| compound | space group | case | functional | remark | solute-vacancy binding energy (positive if they attract) [eV] |
|---|---|---|---|---|---|
| TiTaN2 | I41/amd | nitrogen-vacancy-assisted migration of nitrogen-site rhodium, an ordered alloy | PBEsol on r²SCAN geometries | not checked against measurements | 0.68 |
| Ni2Si | Pnma | vacancy-mediated rhodium diffusion, on Ni's site, paired with a vacancy of Ni, axes b < a < c | optB86b-vdW on r²SCAN geometries | not checked against measurements | 0.06 |
| TaB2 | P6/mmm | Cr migration by the vacancy mechanism, on Ta's site, paired with a vacancy of Ta | optB86b-vdW on r²SCAN geometries | not checked against measurements | -0.02 |
| RhAl | Pm-3m | vacancy-mediated chromium diffusion, on Al's site, paired with a vacancy of Al | r2SCAN | not checked against measurements | -0.07 |